Crystal; Symmetry; Case; Functional; Result
Cr1 Mo1 Ti2; Pmma; -; r²SCAN; "largest atomic moment 2.39 μB; magnetisation 0.00 T; size of the spin polarisation at Fermi level 0.00 %; lead of parallel spins over the best other order -214 meV per magnetic atom"
Co1 H6 Mn1 Na2; Fm-3m; -; r²SCAN; "largest atomic moment 3.60 μB; magnetisation 0.78 T; size of the spin polarisation at Fermi level 99 %; lead of parallel spins over the best other order 14 meV per magnetic atom"
P4 Ru3 Y1; P-6m2; -; r²SCAN+rVV10; formation energy -0.53 eV/atom
WMo2N; P21/m; -; r²SCAN; volume 12.9 Å³/atom
YNiAs; P63/mmc; -; r²SCAN; formation energy -1.16 eV/atom
Co1 Ir1 Zn2; I4/mmm; double counting: fixed, bands: r2scan, kelvin: 600; r²SCAN+DMFT at 600 K with a fixed double counting, paramagnetic; "paramagnet's gap by DMFT 0.0 eV; paramagnet's largest lasting local moment along one axis by DMFT 0.90 μB; largest instantaneous local moment along one axis by DMFT 1.52 μB"
O1 Ru1 Ti2; Cmcm; -; r²SCAN; "density 7.14 g/cm³; energy above competing phases 344 meV/atom; cohesive energy 6.10 eV/atom; states at Fermi level 0.77 per eV per atom"
Be6 Fe8 Os3 Y2; R-3m; -; r²SCAN; "largest atomic moment 2.72 μB; magnetisation 0.95 T; size of the spin polarisation at Fermi level 31 %; lead of parallel spins over the best other order 30 meV per magnetic atom"
C2 V1 W1; P63/mmc; -; r²SCAN; magnetic moment 0.00 μB/atom
As8 Mn7 Ni8 Ta1; Pm; -; r²SCAN; volume 13.8 Å³/atom
Mg3 O5 Zr1; C2/m; no spin; r²SCAN; volume 11.3 Å³/atom
Cr1 O6 Sr1 Ti1; P-1; -; PET-MAD, harmonic, on a structure that the potential relaxed and DFT didn't; "lowest optical phonon at Γ (negative if imaginary) by a learned potential 24 cm⁻¹; highest phonon at Γ without the LO shift by a learned potential 935 cm⁻¹; lowest phonon among the waves that double the cell (negative if imaginary) by a learned potential 12 cm⁻¹; most imaginary phonon (negative, or 0 if there is none) by a learned potential 0 cm⁻¹; top of the phonon spectrum by a learned potential 953 cm⁻¹; mean phonon frequency by a learned potential 379 cm⁻¹"